Calculated properties

a-InGaO (In:Ga = 1:2), O atom (bonded to 1 In and 3 Ga; 3.84 Å from the defect) at an O vacancy holding one H (charge +1; as H on metal; the missing O was bonded to 3 In and 1 Ga; nearest metals Ga at 1.9 Å, In at 2.1 Å, In at 2.3 Å, In at 2.7 Å and In at 3.6 Å) by DFT (r2SCAN) (remark: not checked against measurements; a learned potential made the glass; without the cell's charged background, about 0.2 eV higher per unit of positive charge; with the core hole its sign may differ) → initial-state O 1s binding-energy shift (relative to its element's mean in the defect-free film) 0.20 eV, initial-state O 1s binding-energy shift (relative to the same atom without the defect) 0.09 eV